orthorhombic La2Mn2O3Te2 (Immm) / DFT-PBEsol / volume 19.0 Å³ per atom